r2SCAN+U run on BiCoO₃ in Pnma finished: average Bader volume per Bi atom = 16.3 Å³, average Bader volume per Co atom = 7.6 Å³, average Bader volume per O atom = 11.7 Å³